According to transition-state theory on r2SCAN+rVV10, a single Ir adatom at an Al-substituted B-type step of Ir(111), with every second edge atom replaced by Al (remark: this method missed its lab check on barriers; the adatom is metastable, as it's lower once it enters or rearranges the surface; the program warned about an electronic state; the added element's arrangement is assumed) has a hopping rate per path for step descent at 25 °C of 0.039 s⁻¹, a hopping rate per path for step descent at 100 °C of 23 s⁻¹, a hopping rate per path for step descent at 250 °C of 32000 s⁻¹ and a hopping rate per path for step descent at 400 °C of 1.8e+06 s⁻¹.
At the transition-state theory on PBEsol level, the Ru monomer at an A step (square microfacet) on Ru(0001), with Ge at every third edge site (remark: the same calculation in r2SCAN+rVV10 missed its lab check on barriers; functionals disagree on its spin; the added element's arrangement is assumed) shows a hopping rate per path for step descent at 25 °C of 0.00045 s⁻¹, a hopping rate per path for step descent at 100 °C of 0.65 s⁻¹, a hopping rate per path for step descent at 250 °C of 2600 s⁻¹ and a hopping rate per path for step descent at 400 °C of 260000 s⁻¹.
At the transition-state theory on r2SCAN+rVV10 with RPBE's prefactor level, a single Al adatom at a B step (with a triangular microfacet) of Co(0001) (remark: this method missed its lab check on barriers) shows a hopping rate per path for step descent at 25 °C of 270 s⁻¹, a hopping rate per path for step descent at 100 °C of 28000 s⁻¹, a hopping rate per path for step descent at 250 °C of 5.4e+06 s⁻¹ and a hopping rate per path for step descent at 400 °C of 1e+08 s⁻¹.
At the transition-state theory on PBEsol with r2SCAN+rVV10's prefactor level, a single Cu adatom at a close-packed step on the Al(100) surface (remark: the same calculation in r2SCAN+rVV10 missed its lab check on barriers) shows a hopping rate per path for step descent at 25 °C of 8.4e-08 s⁻¹, a hopping rate per path for step descent at 100 °C of 0.00079 s⁻¹, a hopping rate per path for step descent at 250 °C of 27 s⁻¹ and a hopping rate per path for step descent at 400 °C of 8700 s⁻¹.
At the transition-state theory on RPBE with r2SCAN+rVV10's prefactor level, a single Cu adatom at an Ta-substituted B-type step of Cu(111), with every second edge atom replaced by Ta (remark: the same calculation in r2SCAN+rVV10 missed its lab check on barriers; the adatom is metastable, as it's lower once it enters or rearranges the surface; the added element's arrangement is assumed) shows a hopping rate per path for step descent at 25 °C of 3e+10 s⁻¹ and a hopping rate per path for step descent at 100 °C of 7.3e+10 s⁻¹.
According to transition-state theory on PBEsol, a single Rh adatom at a B step (with a triangular microfacet), with Co in every second site of its edge, of Rh(111) (remark: the same calculation in r2SCAN+rVV10 missed its lab check on barriers; the added element's arrangement is assumed) has a hopping rate per path for step descent at 25 °C of 2900 s⁻¹, a hopping rate per path for step descent at 100 °C of 170000 s⁻¹, a hopping rate per path for step descent at 250 °C of 1.8e+07 s⁻¹ and a hopping rate per path for step descent at 400 °C of 2.3e+08 s⁻¹.
According to transition-state theory on RPBE with r2SCAN+rVV10's prefactor, a single Ag adatom at a close-packed step on the W(110) surface (remark: the same calculation in r2SCAN+rVV10 missed its lab check on barriers) has a hopping rate per path for step descent at 25 °C of 1.2e+07 s⁻¹, a hopping rate per path for step descent at 100 °C of 1.1e+08 s⁻¹, a hopping rate per path for step descent at 250 °C of 1.2e+09 s⁻¹ and a hopping rate per path for step descent at 400 °C of 4.9e+09 s⁻¹.
According to transition-state theory on RPBE with r2SCAN+rVV10's prefactor, a single Ir adatom at a close-packed step on the Mo(110) surface (remark: the same calculation in r2SCAN+rVV10 missed its lab check on barriers) has a hopping rate per path for step descent at 25 °C of 1.4e-05 s⁻¹, a hopping rate per path for step descent at 100 °C of 0.036 s⁻¹, a hopping rate per path for step descent at 250 °C of 280 s⁻¹ and a hopping rate per path for step descent at 400 °C of 41000 s⁻¹.